HISS run on an O vacancy with added NH near the interface of amorphous HfO2 on amorphous In2O3, 1.3 Å into the amorphous In2O3 from interface 1 (remark: one site in one model; a metastable level in HSE06; the glass itself may hold the carrier; its depth differs with its charge; the same calculation in HSE06 missed its lab check) finished: Et − Ev (+2/+1), a-In2O3 = 2.61 eV